Calculated properties

Li3LuAs2 (space group P-3m1, #164) by r²SCAN → magnitude of C_Q(As) 4.32 MHz, maximum arsenic nuclear quadrupole resonance (NQR) frequency 2.16 MHz
C8H13NO3S (space group P21) by r2SCAN+rVV10 → magnitude of C_Q(S) 29.5 MHz, maximum sulfur nuclear quadrupole resonance (NQR) frequency 17.0 MHz
PbCrSbO6 (space group P-31c) by r2SCAN+U → magnitude of C_Q(O) 6.83 MHz, maximum oxygen nuclear quadrupole resonance (NQR) frequency 1.89 MHz
KTaWO6 (space group Ima2, #46) by r²SCAN → magnitude of C_Q(Ta) 754 MHz, maximum tantalum nuclear quadrupole resonance (NQR) frequency 157 MHz, electric field gradient V_zz at W 36.6 ×10²¹ V/m², EFG asymmetry parameter η at the W site 0.06
Zn2NiF6 (space group C2/m, #12) by r2SCAN+U → magnitude of C_Q(Ni) 32.7 MHz, maximum nickel nuclear quadrupole resonance (NQR) frequency 16.4 MHz
CrZn2Ga (space group P4/mmm) by r²SCAN → magnitude of C_Q(Zn) 6.81 MHz, maximum zinc nuclear quadrupole resonance (NQR) frequency 1.99 MHz, electric field gradient V_zz at Ga 4.43 ×10²¹ V/m², EFG asymmetry parameter η at the Ga site 0.19, magnitude of C_Q(Ga) 18.3 MHz, maximum gallium nuclear quadrupole resonance (NQR) frequency 9.21 MHz
RbMnNpO6 (space group P312) by r2SCAN+U → magnitude of C_Q(Mn) 2.73 MHz, maximum manganese nuclear quadrupole resonance (NQR) frequency 0.820 MHz, electric field gradient V_zz at O 5.41 ×10²¹ V/m², EFG asymmetry parameter η at the O site 0.84, magnitude of C_Q(O) 3.35 MHz, maximum oxygen nuclear quadrupole resonance (NQR) frequency 0.910 MHz
LaPd4Ga8 (space group I4/mmm, #139) by r²SCAN → magnitude of C_Q(Pd) 58.5 MHz, maximum palladium nuclear quadrupole resonance (NQR) frequency 17.4 MHz
MoCrAs2 (space group Imm2, #44) by r²SCAN → magnitude of C_Q(Cr) 4.05 MHz, maximum chromium nuclear quadrupole resonance (NQR) frequency 2.24 MHz
CuRuTeO6 (space group C2/c, #15) by r2SCAN+U → magnitude of C_Q(Ru) 102 MHz, maximum ruthenium nuclear quadrupole resonance (NQR) frequency 30.2 MHz, electric field gradient V_zz at Te 5.41 ×10²¹ V/m², EFG asymmetry parameter η at the Te site 0.15
Ti4Ga2AlGe5 (space group I-4m2, #119) by r²SCAN → magnitude of C_Q(Al) 5.14 MHz, maximum aluminum nuclear quadrupole resonance (NQR) frequency 1.54 MHz
K2SrIn7 (space group Cmcm, #63) by r²SCAN → magnitude of C_Q(Sr) 10.5 MHz, maximum strontium nuclear quadrupole resonance (NQR) frequency 1.74 MHz
PbFe(BO3)2 (space group R-3, #148) by r2SCAN+U → magnitude of C_Q(B) 2.66 MHz, maximum boron nuclear quadrupole resonance (NQR) frequency 1.33 MHz, electric field gradient V_zz at O -7.44 ×10²¹ V/m², EFG asymmetry parameter η at the O site 0.13, magnitude of C_Q(O) 4.61 MHz, maximum oxygen nuclear quadrupole resonance (NQR) frequency 1.38 MHz
MoNi2Pt5 (space group Pbam) by r²SCAN → magnitude of C_Q(Ni) 6.75 MHz, maximum nickel nuclear quadrupole resonance (NQR) frequency 3.73 MHz
Mg6NiCrO8 (space group P4/mmm, #123) by r2SCAN+U → magnitude of C_Q(Cr) 34.5 MHz, maximum chromium nuclear quadrupole resonance (NQR) frequency 17.2 MHz
TiPd2Pt5 (space group Pbam, #55) by r²SCAN → magnitude of C_Q(Pd) 43.9 MHz, maximum palladium nuclear quadrupole resonance (NQR) frequency 13.1 MHz
NiCuZn6 (space group I4/mmm, #139) by r²SCAN → magnitude of C_Q(Cu) 12.7 MHz, maximum copper nuclear quadrupole resonance (NQR) frequency 6.37 MHz
Hf2ZrPd4Si4 (space group Immm, #71) by r²SCAN → magnitude of C_Q(Zr) 16.7 MHz, maximum zirconium nuclear quadrupole resonance (NQR) frequency 4.63 MHz, electric field gradient V_zz at Pd -2.71 ×10²¹ V/m², EFG asymmetry parameter η at the Pd site 0.27, magnitude of C_Q(Pd) 43.3 MHz, maximum palladium nuclear quadrupole resonance (NQR) frequency 12.8 MHz
Y6SbAs2S3 (space group C2/m, #12) by r²SCAN → magnitude of C_Q(As) 14.7 MHz, maximum arsenic nuclear quadrupole resonance (NQR) frequency 7.35 MHz
Zr6BSb2 (space group P-62m, #189) by r²SCAN → magnitude of C_Q(Sb) 7.16 MHz, maximum antimony nuclear quadrupole resonance (NQR) frequency 2.15 MHz
Zr3Ir2CuGa2Al (space group Amm2, #38) by r²SCAN → magnitude of C_Q(Ga) 21.1 MHz, maximum gallium nuclear quadrupole resonance (NQR) frequency 11.8 MHz, electric field gradient V_zz at Al -1.74 ×10²¹ V/m², EFG asymmetry parameter η at the Al site 0.87, magnitude of C_Q(Al) 6.15 MHz, maximum aluminum nuclear quadrupole resonance (NQR) frequency 1.66 MHz
Rb2SrCd2O4 (space group C2/m, #12) by r²SCAN → magnitude of C_Q(Sr) 46.2 MHz, maximum strontium nuclear quadrupole resonance (NQR) frequency 7.64 MHz, electric field gradient V_zz at Cd -20.7 ×10²¹ V/m², EFG asymmetry parameter η at the Cd site 0.39
NbOICl2 (space group C2, #5) by r2SCAN+rVV10 → magnitude of C_Q(O) 1.05 MHz, maximum oxygen nuclear quadrupole resonance (NQR) frequency 0.297 MHz, electric field gradient V_zz at I 21.5 ×10²¹ V/m², EFG asymmetry parameter η at the I site 0.82, magnitude of C_Q(I) 358 MHz, maximum iodine nuclear quadrupole resonance (NQR) frequency 97.5 MHz
SrGa2PaI8 (space group P2/m, #10) by r2SCAN+rVV10 → magnitude of C_Q(Ga) 13.2 MHz, maximum gallium nuclear quadrupole resonance (NQR) frequency 6.68 MHz